In<sub>7</sub>PbO<sub>12</sub> (space group P-1), two solute atoms far from each other by vdW-DF2 (remark: doubtful: it includes the strain energy of another functional's geometry) → binding energy E<sub>b</sub> of the defect pair (negative for attraction) -0.042 eV
In<sub>6</sub>Ga<sub>6</sub>PN<sub>9</sub>As<sub>2</sub> (space group Pm), close dopant pair by SevenNet-0 (machine-learned potential) → binding energy E<sub>b</sub> of the defect pair (negative for attraction) -0.427 eV
ZrV<sub>9</sub>Mo<sub>2</sub>Si<sub>4</sub> (space group P1), close dopant pair by HSE (remark: doubtful: it includes the strain energy of another functional's geometry) → binding energy E<sub>b</sub> of the defect pair (negative for attraction) -0.435 eV
Ta<sub>7</sub>Nb<sub>7</sub>V<sub>7</sub>C<sub>12</sub>P<sub>2</sub> (space group R3), two solute atoms far from each other by r²SCAN (remark: doubtful: the reference from which the result counts may be unsound) → binding energy E<sub>b</sub> of the defect pair (negative for attraction) -0.674 eV